Calculated properties

[GGA-PBEsol] B4 Ga1 N4 P1 (R3m, #160): formation energy = -0.5 eV/atom
[MACE-MPA-0 (machine-learned potential)] Mg1 Ti1 Zn1 (P4/nmm, #129) (remark: doubtful: it relaxed to a cell whose proportions differ from the given one's by over 8%): formation energy = -0.1 eV/atom
[r2SCAN+rVV10] Ni2AlSi (Fm-3m): formation energy = -0.5 eV/atom
[MACE-MPA-0 (machine-learned potential)] AgAlO2 (I-42d): formation energy = -2.0 eV/atom
[optB88-vdW] LuH2Br (R-3m): formation energy = -1.2 eV/atom
[HSE] trigonal FeGa2S4 (remark: doubtful: it includes the strain energy of another functional's geometry): formation energy = -0.7 eV/atom
[rSCAN] Al1 Ga1 Se3 Te1 Zn1 (P1, #1) (remark: doubtful: it includes the strain energy of another functional's geometry): formation energy = -0.8 eV/atom
[TM] CdZnPb2Sb4 (I-4) (remark: doubtful: it includes the strain energy of another functional's geometry): formation energy = 0.2 eV/atom